Simulation summary

crystal, method, theoretical minimum direct band gap [eV]
calcium ferrite-type MgAl2O4, HSE06, 7.24